P21 HfZrO4(10-2) [ferroelectric hafnia (210)] on Pbca HfO2(011), fit 3 | r²SCAN+rVV10 with HSE06 band edges | VBO (film − the substrate) 0.0369 eV | CBO (film − the substrate) -0.253 eV
cobalt(101̄0) (P6₃/mmc) deposited on Co₂MnGa(100) (Fm3̄m) | r²SCAN+rVV10 | work of separation 4.53 J/m2 | minimum distance across the interface d_min 2.17 Å | Φ(film) − Φ(substrate) 0.447 eV
orthorhombic ZnSiN2 [Pna21] | HSE06 | theoretical bandgap 4.85 eV
cobalt(100) (Fm3̄m) deposited on SrZrN₂(101̄4) (R3̄m) | r²SCAN+rVV10 (remark: this method failed a lab check: work of separation) | work of separation 1.49 J/m2
Ca₄Bi₂O(001) (I4/mmm) grown on magnesium fluoride (100) (P4₂/mnm) | r²SCAN+rVV10 with HSE06 band edges | VBO (film − the substrate) 7.84 eV | CBO (film − the substrate) -0.868 eV
Fe₃Tc on amorphous alumina | r2SCAN (remark: a learned potential made the glass) | vacuum WF of the gate electrode with the dielectric removed 4.18 eV | unrelaxed work of adhesion 1.90 J/m2
silicon nitride (101̄0) (P6₃/m) deposited on tricalcium tungstate (101̄) (P2₁/c) | r²SCAN+rVV10 | work of separation 2.72 J/m2 | minimum distance across the interface d_min 1.65 Å | dipole potential step across the interface 1.41 eV
lutetium stannate (110) (Fd3̄m) grown on Sr₂SnS₄(010) (Ama2), coincidence cell 2 | r²SCAN+rVV10 with HSE06 band edges | VBO (film − the substrate) -1.06 eV | CBO (film − the substrate) -0.195 eV
ScAlN₂(110) (Pmc2₁) [wurtzite (10-10)] deposited on titanium trisulfide (001) (P2₁/m) | r²SCAN+rVV10 | work of separation 0.608 J/m2 | minimum distance across the interface d_min 2.69 Å | dipole potential step across the interface -0.513 eV
In₀.₂₅Ga₀.₇₅As₀.₁₈₇₅Sb₀.₈₁₂₅/Al₀.₉₃₇₅Ga₀.₀₆₂₅Sb heterostructure grown on GaSb(001) | HSE06 with spin–orbit coupling | CBO (second layer − the first layer) 0.732 eV | VBO (first layer − the second layer) 0.356 eV | theoretical band gap Eg of the first layer 0.335 eV | theoretical band gap Eg of the second layer 1.42 eV
amorphous GeO2 on 4H-SiC | r²SCAN with hybrid band edges (remark: a learned potential made the glass; this method failed a lab check: barrier for electrons) | ΔEc (insulator relative to the semiconductor) 0.0540 eV
I4/mmm SnF4(001) on P63/mmc LaSeF(10-10) | r²SCAN+rVV10 | work of separation 0.589 J/m2 | minimum distance across the interface d_min 2.58 Å | dipole potential step across the interface 1.81 eV
IrTi on amorphous alumina | r2SCAN (remark: a learned potential made the glass; this method failed a lab check: effective work function on HfO₂) | gate electrode EWF 4.02 eV
Sc₅Si₃(0001) (P6₃/mcm) deposited on ruthenium(0001) (P6₃/mmc) | r²SCAN+rVV10 | work of separation 4.16 J/m2 | minimum distance across the interface d_min 2.37 Å | Φ(film) − Φ(substrate) -0.902 eV
Y₂MoO₆(010) (C2/c) deposited on tantalum oxynitride (100) (P2₁/c) | r²SCAN+rVV10 | work of separation 2.49 J/m2 | minimum distance across the interface d_min 1.90 Å | dipole potential step across the interface -0.636 eV
zirconia(100) (Pca2₁) grown on hafnium oxide (010) (Pbca), coincidence cell 2 | r²SCAN+rVV10 with HSE06 band edges | VBO (film − the substrate) 0.0957 eV | CBO (film − the substrate) -0.413 eV
P42/mnm TaO2(101) on Fd-3m ZnAl2O4(111), fit 2 | r²SCAN+rVV10 with HSE06 band edges (remark: this method failed a lab check: a barrier's change between two metals on one substrate) | electron barrier height 1.48 eV | hole barrier height 4.56 eV
β-In₀.₂₅Ga₁.₇₅O₃/β-Al₀.₅In₀.₅GaO₃ heterostructure grown on β-Al₀.₅In₀.₅GaO₃(2̄01) | a dielectric-dependent hybrid with spin–orbit coupling (remark: this method failed a lab check: barrier for holes) | VBO (first layer − the second layer) -0.223 eV
Im-3m Li(100) on P-62m Pt2Ge(10-11) | r²SCAN+rVV10 | work of separation 2.81 J/m2 | minimum distance across the interface d_min 2.44 Å | Φ(film) − Φ(substrate) -2.04 eV
LaCuO₂(011̄2) (R3̄m) deposited on thallium iodide (111) (Cmcm) | r²SCAN+rVV10 | work of separation 0.553 J/m2 | minimum distance across the interface d_min 2.48 Å | dipole potential step across the interface -0.819 eV
P63/m PrBr3(10-11) on Pm-3m BaSnO3(100) | r²SCAN+rVV10 | work of separation 0.501 J/m2 | minimum distance across the interface d_min 2.17 Å | dipole potential step across the interface 1.16 eV
P2/c InNbO4(110) on Cmce FeSi2(010) | r²SCAN+rVV10 with HSE06 band edges | VBO (film − the substrate) -3.45 eV | CBO (film − the substrate) -0.206 eV
copper germanide (100) (Pmmn) deposited on yttrium orthoferrite (110) (Pnma) | r²SCAN+rVV10 (remark: this method failed a lab check: work of separation) | work of separation 1.04 J/m2
P21/c MoO2(100) on Cmcm ZrSi(001), fit 2 | r²SCAN+rVV10 | work of separation 2.56 J/m2 | minimum distance across the interface d_min 2.04 Å | Φ(film) − Φ(substrate) 0.693 eV
Fm-3m Co2MnSn(100) on F-43m AlAs(100), fit 2 | r²SCAN+rVV10 (remark: this method failed a lab check: work of separation) | work of separation 3.00 J/m2
Hg₀.₄₃₇₅Cd₀.₅₆₂₅Se₀.₃₇₅Te₀.₆₂₅/InP₀.₁₂₅Sb₀.₈₇₅ heterostructure grown on Cd₀.₄₃₇₅Mg₀.₅₆₂₅Te(110) | HSE06 with spin–orbit coupling (remark: a layer has next to no gap) | VBO (first layer − the second layer) -0.506 eV | theoretical band gap Eg of the first layer 0.328 eV | theoretical band gap Eg of the second layer -0.00384 eV
P42/mnm IrO2(100) on P63/mmc MoTe2(0001) | r²SCAN+rVV10 (remark: this method failed a lab check: work of separation) | work of separation 0.605 J/m2
yttrium platinum antimonide (100) (F4̄3m) deposited on magnesium tantalate (100) (P4₂/mnm) | r²SCAN+rVV10 | work of separation 1.04 J/m2 | minimum distance across the interface d_min 2.09 Å | dipole potential step across the interface -0.944 eV
calcium sulfide (100) (Fm3̄m) deposited on SrTiN₂(001) (P4/nmm), coincidence cell 2 | r²SCAN+rVV10 | work of separation 0.435 J/m2 | minimum distance across the interface d_min 2.58 Å | dipole potential step across the interface 0.542 eV
SiGe(110) (F4̄3m) deposited on argon(100) (Fm3̄m) | r²SCAN+rVV10 | work of separation 0.0410 J/m2 | minimum distance across the interface d_min 3.69 Å | dipole potential step across the interface 0.255 eV
P4/nmm SmSF(001) on P4/nmm WO3(001) | r²SCAN+rVV10 with HSE06 band edges (remark: 4f levels left out) | VBO (film − the substrate) 2.06 eV | CBO (film − the substrate) 2.43 eV
Y2Ga7 [P-3m1] | r2SCAN | ρ 6.51 g/cm³ | energy above the convex hull of competing phases 32 meV/atom | atomisation energy per atom 3.62 eV/atom | N(EF) 0.29 per eV per atom